First-principles data

Ir<sub>16</sub>SiO<sub>31</sub> in R3, no. 146
functional: DFT-LDA
DOS within ~0.4 eV of E<sub>F</sub>: 0.584 states/eV per atom

CaZn<sub>2</sub>Ga<sub>3</sub> in P6/mmm, no. 191, substitutional In on the Zn site, 1 in 12
functional: DFT-LDA
DOS within ~0.4 eV of E<sub>F</sub>: 0.363 states/eV per atom

Sn<sub>6</sub>GeSi<sub>5</sub> in Pm, no. 6, neutral Sn vacancy (site 2 of 6), 24-atom cell
functional: DFT (r2SCAN)
DOS within ~0.4 eV of E<sub>F</sub>: 0.204 states/eV per atom

Ag7Cu2 in R-3, Ni substituting for Cu, 1 in 8
functional: r²SCAN+SOC
DOS within ~0.4 eV of E<sub>F</sub>: 0.278 states/eV per atom

BaCa<sub>2</sub>Mg in C2/m, no. 12, substitutional Y on the Ba site, 1 in 8
functional: DFT (r2SCAN)
DOS within ~0.4 eV of E<sub>F</sub>: 1.044 states/eV per atom

Ca2MnPd9 in P4/mmm
functional: DFT (PBEsol)
DOS within ~0.4 eV of E<sub>F</sub>: 0.824 states/eV per atom
spin polarization near E<sub>F</sub>: -0.24 %
maximum site-projected spin moment: 3.864 μB

ScPdCu<sub>3</sub>Ni in R3m, no. 160
functional: optPBE-vdW
DOS within ~0.4 eV of E<sub>F</sub>: 0.485 states/eV per atom
ScPdNi<sub>4</sub>–ScPdCu<sub>4</sub> mixing energy (F-43m endmembers as reference): -13.88 meV atom⁻¹

YRuZn<sub>2</sub> in I4/mmm, no. 139, neutral Zn vacancy, 32-atom cell
functional: optPBE-vdW
DOS within ~0.4 eV of E<sub>F</sub>: 0.401 states/eV per atom

La<sub>6</sub>SbBi<sub>5</sub> in C2/m, no. 12, substitutional As on the Bi site (site 1 of 3), 1 in 15
functional: HSEsol
DOS within ~0.4 eV of E<sub>F</sub>: 0.118 states/eV per atom

MnGa<sub>12</sub> in Im-3, no. 204, substitutional Fe on the Mn site, 1 in 4
functional: DFT (PBEsol)
remark: doubtful
DOS within ~0.4 eV of E<sub>F</sub>: 0.343 states/eV per atom
total spin magnetic moment of the cell: 0.069 μB
maximum site-projected spin moment: 1.888 μB

TaRu<sub>2</sub>Rh in P4/mmm, no. 123, neutral Rh antisite on the Ru site, 32-atom cell
functional: hybrid DFT (HSE06)
DOS within ~0.4 eV of E<sub>F</sub>: 0.719 states/eV per atom

Pd2Se3 in R-3c, (0001) surface, 8.2 Å film
functional: DFT-LDA
DOS within ~0.4 eV of E<sub>F</sub>: 0.759 states/eV per atom

Sc<sub>4</sub>NiIn<sub>3</sub> in P4/mmm, no. 123, substitutional Pb on the In site (site 1 of 2), 1 in 12
functional: r²SCAN+rVV10
DOS within ~0.4 eV of E<sub>F</sub>: 0.516 states/eV per atom
spin polarization near E<sub>F</sub>: 20.55 %
maximum site-projected spin moment: 0.498 μB

ZrRuPdGa in I-4m2, neutral Ru-on-Ga antisite, 32-atom cell
functional: r²SCAN+SOC
DOS within ~0.4 eV of E<sub>F</sub>: 0.394 states/eV per atom

Ta4AuSiC2 in P-6m2, neutral C vacancy, 32-atom cell
functional: DFT (PBEsol)
DOS within ~0.4 eV of E<sub>F</sub>: 0.478 states/eV per atom

NbIr<sub>2</sub> in P-1, no. 2
functional: DFT (r2SCAN)
DOS within ~0.4 eV of E<sub>F</sub>: 0.653 states/eV per atom

YPtAs in P63/mmc, neutral As-on-Pt antisite, 36-atom cell
functional: DFT (r2SCAN)
DOS within ~0.4 eV of E<sub>F</sub>: 0.293 states/eV per atom

SrAgZnSi<sub>2</sub> in I-4m2, no. 119
functional: BLYP
DOS within ~0.4 eV of E<sub>F</sub>: 0.236 states/eV per atom

Ba<sub>3</sub>CaSn<sub>2</sub>O<sub>9</sub> in P-3m1, no. 164
functional: DFT (PBEsol)
DOS within ~0.4 eV of E<sub>F</sub>: 0.815 states/eV per atom

YAu2Al4Si in P4/nmm, Cu substituting for Au (5-fold site), 1 in 8
functional: r²SCAN+D3(BJ)-ATM+SOC
DOS within ~0.4 eV of E<sub>F</sub>: 0.201 states/eV per atom

Ag<sub>3</sub>In in C2/m, no. 12
functional: DFT (r2SCAN)
DOS within ~0.4 eV of E<sub>F</sub>: 0.296 states/eV per atom

MgLa<sub>2</sub>Pt<sub>3</sub>Zn<sub>4</sub> in C222, no. 21, substitutional Ag on the Zn site (site 1 of 3), 1 in 12
functional: r²SCAN+SOC
DOS within ~0.4 eV of E<sub>F</sub>: 0.484 states/eV per atom

Mg<sub>4</sub>In<sub>3</sub> in P6<sub>3</sub>/m, no. 176
functional: hybrid DFT (HSE06)
DOS within ~0.4 eV of E<sub>F</sub>: 0.375 states/eV per atom

FeAlGe in P42/mmc, Ni substituting for Fe, 1 in 8
functional: HISS
DOS within ~0.4 eV of E<sub>F</sub>: 0.345 states/eV per atom

Hf5NbN6 in R32, neutral Nb-on-Hf antisite (site 2 of 2), 48-atom cell
functional: r²SCAN+rVV10
DOS within ~0.4 eV of E<sub>F</sub>: 0.285 states/eV per atom

Ti<sub>3</sub>Pd<sub>5</sub> in P4/mmm, no. 123, substitutional Be on the Pd site (next to 2 Pd and 8 Ti), 20% Be
functional: OFR2
DOS within ~0.4 eV of E<sub>F</sub>: 0.533 states/eV per atom

ScIrGa in Pnma, no. 62, substitutional Zn on the Ga site, 1 in 8
functional: r²SCAN+SOC
DOS within ~0.4 eV of E<sub>F</sub>: 0.511 states/eV per atom

Fe<sub>4</sub>Pt<sub>3</sub>Ni<sub>7</sub> in P4/mmm, no. 123, substitutional Co on the Fe site (site 2 of 2), 12.5% Co
functional: DFT (r2SCAN)
DOS within ~0.4 eV of E<sub>F</sub>: 0.864 states/eV per atom
spin polarization near E<sub>F</sub>: -59.50 %
total spin magnetic moment of the cell: 34.88 μB
maximum site-projected spin moment: 3.059 μB

Hf<sub>4</sub>IrZn<sub>3</sub> in Pmmm, no. 47, neutral Hf vacancy (next to 6 Hf, 4 Ir and 4 Zn), 32-atom cell
functional: SCAN+rVV10
DOS within ~0.4 eV of E<sub>F</sub>: 0.503 states/eV per atom

ordered ScGa<sub>2.5</sub>Al<sub>0.5</sub> in Pbam, no. 55, neutral Al interstitial, 32-atom cell
functional: DFT-LDA
DOS within ~0.4 eV of E<sub>F</sub>: 0.408 states/eV per atom

FePd<sub>2</sub>Ni<sub>5</sub> in Pbam, no. 55
functional: DFT (PBEsol)
DOS within ~0.4 eV of E<sub>F</sub>: 1.175 states/eV per atom
spin polarization near E<sub>F</sub>: -54.78 %
maximum site-projected spin moment: 2.960 μB

Sc4FeRuPd2 in P4/mmm
functional: DFT (PBEsol)
DOS within ~0.4 eV of E<sub>F</sub>: 0.425 states/eV per atom
Sc<sub>2</sub>RuPd–Sc<sub>2</sub>FePd mixing energy (P4/mmm endmembers as reference): 5.180 meV atom⁻¹